Simulation summary

Q: What does r2SCAN meta-GGA give for Sc2In2Se (space group R-3m)?
A: The magnetic moment is 0.0 μB/atom.

Task: estimate the r2SCAN meta-GGA result for antiperovskite La3PbC.
Answer: magnetic moment 0.0 μB/atom